Simulation summary

Task: estimate the r2SCAN+rVV10 result for dicarbonyl(methylcyclopentadienyl)(nitrosyl)molybdenum adsorbed on clean TiN (100) facet (cell footprint 1.16 nm²) (remark: not checked against measurements).
Answer: E_ads of the molecule (negative = bound) -2.95 eV

Task: estimate the ωB97X-D3(BJ) result for gaseous GeMeBr2 (name: dibromo(methyl)germanium).
Answer: Hirshfeld charge q(Ge) 0.31 e, Hirshfeld charge of the methyl ligand -0.03 e, partial charge per Br atom (Hirshfeld) -0.14 e, integrated spin density on the Ge atom (Hirshfeld partitioning) 0.61, net Hirshfeld spin population (α − β) on Me 0.14 and spin population (Hirshfeld) of each bromine atom 0.13

Task: estimate the HSE06 ΔSCF on r2SCAN+rVV10 geometries result for an F atom (bonded to Al of the surface) of intact adsorbed ClF3 on amorphous Al2O3 with 7.2 F atoms/nm² (0.90 nm⁻² coverage) (remark: not checked against measurements; one small patch, and a learned potential made the glass; the surface is metastable, as it has a lower form; partly dissociated, with a bond stretched by over 18%; a bond of the surface opens).
Answer: F 1s XPS peak shift on the binding-energy scale (zero at F bonded to Cl in gas-phase ClF3, with its heavy neighbor 1.71 Å away) -0.36 eV

Task: estimate the rev-vdW-DF2//r2SCAN+rVV10 result for the reaction O-[C4H12NSi]* + HfCpCl3 → O-Hf(C5H5)Cl2* + [C4H12NSi]Cl (HfCpCl3 = trichloro(cyclopentadienyl)hafnium) at a full inhibitor layer of bis(dimethylamino)dimethylsilane (bound by SiMe2(NMe2)2 + H* → SiC4H12N* + C2H7N; 2.1 per nm²), less one molecule per cell, on amorphous SiO2 with 4.1 OH per 100 Å² of surface (cell footprint 1.45 nm²) (remark: not checked against measurements; one patch of a glass that a learned potential made; the reference layer relaxed to a lower form; the slab has a lower form).
Answer: energy of the transition state with respect to the separated reactants 1.13 eV, activation energy E_a referenced to the adsorbed state 1.79 eV, reaction energy to the adsorbed products, relative to the separated reactants 0.13 eV and ΔE, separated reactants → separated products 0.33 eV

Task: estimate the BEEF-vdW on rescaled rev-vdW-DF2 geometries result for the Si_Al defect 2.5 Å beneath the Al/Sc-terminated (111) surface of Al3Sc (remark: the same calculation in rev-vdW-DF2 missed its lab check on pure metals).
Answer: Si_Al defect formation energy with chemical potentials from solid Si and solid Al 0.03 eV and impurity segregation energy, E(this site) − E(same site type 4.9 Å deep) -0.13 eV

Task: estimate the LAK ΔSCF on r2SCAN geometries result for an O atom (bonded to 1 Ti at 2.08 Å and 3 Hf at 2.19 to 2.25 Å; 2.8 Å from the defect's centre; 2.1 Å into the monoclinic HfO2(010) from the electrode's outer plane) at an O vacancy (2.0 Å into the monoclinic HfO2(010) from the electrode's outer plane) in a stack of monoclinic HfO2(010) between TiN(001) electrodes with 3.7 more O per nm² (remark: atoms' shifts narrowly missed their lab check; one small model of the interface; includes a wider rearrangement of the stack; atoms move off their sites; the defect has rebonded away from its first site).
Answer: O 1s core-level shift relative to the same atom in the defect-free structure 0.34 eV

Q: What does r2SCAN ΔSCF give for a Zn atom (with a share of the trapped electrons; neighbours O at 1.99, 1.99 and 2.01 Å; nearest metal Zn at 2.64 Å; 1.71 Å from the defect) at an O vacancy (charge 0; the missing O was bonded to 4 Zn; nearest metals Zn at 1.7 Å, Zn at 1.8 Å, Zn at 2.0 Å, Zn at 2.1 Å and Zn at 2.8 Å) in non-crystalline In–Ga–Zn oxide with [In]:[Ga]:[Zn] = 1:1:4 (remark: not checked against measurements; a learned potential made the glass)?
A: The E_B(Zn 2p) − ⟨E_B(Zn 2p, defect-free film)⟩ is -0.06 eV.

Q: What does HSE06-D3//r2SCAN+rVV10 give for adsorbed MoO2Cl2 on hydroxylated bixbyite-type Y2O3(111), 3.1 bridging OH/nm² (coverage 0.52 per nm², reacted: split into MoO2Cl (on O and Y) and Cl (on Y), 1 Mo-Cl bond opened) (remark: not checked against measurements; other products may be lower)?
A: The reactive adsorption energy E_ads vs. gas-phase adsorbate (more negative = stronger binding) is -3.51 eV.

Task: estimate the rev-vdW-DF2 result for the reaction RuF5(g) + 5/3 NH3(g) → Ru(s) + 5/6 N2(g) + 5 HF(g) (remark: this method missed its lab check, putting depositions too far uphill).
Answer: reaction energy from total electronic energies -2.99 eV, reaction free energy at 200 °C with each gas at 1 bar -5.08 eV, reaction free energy at 300 °C with each gas at 1 bar -5.48 eV and reaction free energy at 400 °C with each gas at 1 bar -5.88 eV

Q: What does rev-vdW-DF2 give for atomic F adsorbed on Ir(111) precovered with 16.5 Si per nm² (1.03 nm² cell) (remark: the layer has a lower arrangement that the search missed; the layer is metastable)?
A: The minimum adsorbate–surface F–Si distance is 1.61 Å.

Task: estimate the PBEsol on HSE06 geometries result for the model's 59 O atoms bonded to two Si in the amorphous SiO2 in a stack of β-phase Ga2O3(-201) with an amorphous SiO2 overlayer (remark: atoms' shifts narrowly missed their lab check; one small model of the interface; includes this model's interface dipole).
Answer: mean initial-state O 1s binding-energy shift (relative to the mean line inside the β-Ga2O3) -0.14 eV, lowest initial-state O 1s binding-energy shift (relative to the mean line inside the β-Ga2O3) -0.62 eV and highest initial-state O 1s binding-energy shift (relative to the mean line inside the β-Ga2O3) 0.36 eV

Task: estimate the transition-state theory on rev-vdW-DF2//r2SCAN+rVV10 result for the reaction CH3S* → CH3* + S* at a full inhibitor layer of methanethiol (bound by MeSH → CH3S* + ½ H2; 7.8 per nm²) on Mo (110), bare (cell footprint 1.54 nm²) (remark: r2SCAN+rVV10 missed its lab check on layers' densities and losses).
Answer: Arrhenius E_a,fwd at 250 °C 0.60 eV, log10 k_fwd (k_fwd in s⁻¹) at 250 °C 7.3 and log10 of the forward rate per site in s⁻¹ at 250 °C, ignoring the reverse reaction 7.3